Computed values

According to DD-PBE0 on HSE06 geometries, Hf on Al's site next to Mg on Al's site in alpha-Al2O3 (R-3c) (charge -1, spin 1/2, about C3 symmetry, nucleus: Al with 6 O at 1.82 to 2.00 Å, 2.9 Å from the atom with the most spin, mean of 3 alike) (remark: the isotropic part lacks core polarization) has a ²⁷Al Fermi contact coupling A_iso of 11.4 MHz and a b(²⁷Al) = (A∥ − A_iso)/2 of 0.49 MHz.

At the DD-PBE0 on HSE06 geometries level, the Ga_{Al}–Li_{Al} pair in AlN (charge 0, spin 1, about Cs symmetry, nucleus: Al with 4 N at 1.86 to 1.89 Å, 1.89 Å from the atom with the most spin, mean of 2 alike) (remark: the isotropic part lacks core polarization) shows a ²⁷Al Fermi contact coupling A_iso of -14.0 MHz and a b(²⁷Al) = (A∥ − A_iso)/2 of 0.62 MHz.

According to DD-PBE0 on HSE06 geometries, the Al_{B}–B_{N} pair in hexagonal BN (at the measured lattice, charge -1, spin 1/2, about Cs symmetry, nucleus: Al with 3 N at 1.77 to 2.05 Å and 1 B at 1.91 Å, part of the defect, 1.91 Å from the atom with the most spin) (remark: the isotropic part lacks core polarization) has a ²⁷Al Fermi contact coupling A_iso of 276 MHz and a b(²⁷Al) = (A∥ − A_iso)/2 of 23.7 MHz.